Crystal & Symmetry & Theory & Modulus of elasticity in shear [GPa] & Young's modulus of elasticity [GPa] \\
\hline
In3GaP4 & I-42m & r²SCAN & 39 & 99 \\